Computed values

We ran r2SCAN+rVV10 on a neutral N atom on Ge's site in clean (001) surface of germanium with 2×1 periodicity (lateral cell area of 1.28 nm²) (remark: includes a rearrangement of the surface) and found that its average N bond length to host neighbours, layer 3 (between dimer rows) is 1.96 Å.